## orthorhombic Sn3ZnO4 (space group Amm2, No. 38), sheet, 1 ML
HISS results
remark: doubtful
ionization energy: 5.69 eV

## AsP5, antimony atom occupying a phosphorus lattice site (SbP) (site 2 of 5) in a sheet, sublattice concentration 1/25
HSEsol results
remark: doubtful
ionization energy: 5.29 eV

## SnGeSTe (space group Pm), sheet, 2 layers
DFT-LDA results
remark: doubtful
ionization energy: 5.08 eV

## wolframite-type gallium tantalate, (001)-oriented surface, 7.4-Å-thick slab
DFT-LDA results
ionization energy: 6.91 eV

## orthorhombic ZnGaNO (space group Pmc2_1, No. 26), (010)-oriented surface, 11.2-Å-thick slab
HLE17 results
ionization energy: 6.66 eV

## orthorhombic gallium monoxide (space group Immm, No. 71), (010)-oriented surface, 6.0-Å-thick slab
HISS results
ionization energy: 6.18 eV

## copper aluminum ditelluride, sheet
r²SCAN+D3(BJ) results
ionization energy: 4.71 eV

## MgPbSnSe3 (space group P3m1), (11-20) surface, 8.3 Å film
HSE results
ionization energy: 5.17 eV

## trigonal Mg2CdHgTe4 (space group P3m1, No. 156), (11-20)-oriented surface, 11.4-Å-thick slab
HSE results
ionization energy: 5.80 eV

## rhombohedral hexalithium uranate (space group R-3m, No. 166), (10-11)-oriented surface, 5.2-Å-thick slab
rVV10+SOC results
ionization energy: 4.56 eV

## PbBiO2Cl (space group Cmcm), (110) surface, 15.3 Å film
OFR2 results
ionization energy: 5.35 eV

## orthorhombic ScAgSe2 (space group P2_12_12_1, No. 19), (100)-oriented surface, 6.0-Å-thick slab
HISS+SOC results
ionization energy: 6.12 eV